First-principles data

Within r2SCAN, an interface-adjacent O vacancy for o-Hf0.5Zr0.5O2(100) on a-SiO2 (2.1 Å deep in the a-SiO2 layer measured from interface 2, bonded to 2 Si) (remark: one site in one model; a metastable level in HSE06; not converged with the cell's size; the same calculation in HSE06 missed its lab check) is found to have a thermodynamic transition level (+2/+1) with respect to the valence band maximum of orthorhombic Hf0.5Zr0.5O2 of 1.42 eV.